First-principles data

compound; case; theory; remark; ²⁵Mg isotropic hyperfine coupling constant [MHz]; axial component b of the ²⁵Mg hyperfine tensor (A∥ = A_iso + 2b) [MHz]
magnesium oxide; gallium-on-magnesium substitution adjacent to a fluorine-on-oxygen substitution, charge +1, spin 1/2, about C4v symmetry, nucleus: Mg with 1 F at 1.95 Å and 5 O at 1.99 to 2.10 Å, 4.49 Å from the atom with the most spin; DD-PBE0 on HSE06 geometries; "this charge is never the stable one; the isotropic part lacks core polarization"; -2.52; -0.21